Q: What does r²SCAN give for a single Rb atom inserted into an amorphous SiN:H network with 20 at.% H (E_F halfway between the valence and conduction band edges) (remark: not checked against measurements; the glass is a bond-switching model; the guest binds to a flaw of the glass in some cells)?
A: The most stable charge state is 1 e.

Q: What does HSE06 on r2SCAN geometries give for substitutional Ti on the Si site at the Lomer dislocation core in Si (space group Fd3̄m, no. 227) (Burgers vector 1/2⟨110⟩, line along ⟨110⟩, glide plane (001), core structure: 5/7 ring, one defect per 15.4 Å of line) (remark: not checked against measurements; the crystal between the cell's cores is strongly sheared)?
A: The most stable charge state at the dislocation core with the Fermi level at mid-gap is 0.00 e, the ground-state charge of the defect in bulk material away from the dislocation, E_F at the middle of the band gap is 0.00 e and the (0/-1) transition level above the bulk valence band maximum for the defect in bulk material is 0.96 eV.